{"compound": "rhombohedral KPd₂F₆", "space_group": "R3̄, rhombohedral", "method": "DFT-HSE06", "highest magnetic moment on any atom [μB]": 1.35, "μ0M [T]": 0.00}
{"compound": "tetragonal RbFe₂F₇", "space_group": "P4/mmm, tetragonal", "method": "r2SCAN+U", "highest magnetic moment on any atom [μB]": 3.93, "μ0M [T]": 0.00, "energy of the lowest non-ferromagnetic order relative to the ferromagnetic state [meV per magnetic atom]": -112}
{"compound": "orthorhombic U₄O₁₁", "space_group": "Cmmm, orthorhombic", "method": "r2SCAN+U", "highest magnetic moment on any atom [μB]": 0.88, "μ0M [T]": 0.00, "energy of the lowest non-ferromagnetic order relative to the ferromagnetic state [meV per magnetic atom]": -10}
{"compound": "KNi2O4", "space_group": "R-3m", "method": "DFT-r2SCAN", "remark": "the magnetic order is undecided", "highest magnetic moment on any atom [μB]": 1.60, "μ0M [T]": 0.00, "energy of the lowest non-ferromagnetic order relative to the ferromagnetic state [meV per magnetic atom]": -3.8}